{"compound": "Al₆B₂N₂As₅P", "space_group": "P1, no. 1", "method": "GGA-PBEsol", "remark": "doubtful: it relaxed to a cell whose proportions differ from the given one's by over 8%", "energy of mixing ΔE_mix (reference states: Al₃BNP₃ and Al₃BNAs₃, both in space group Cm) [meV/atom]": -8.280}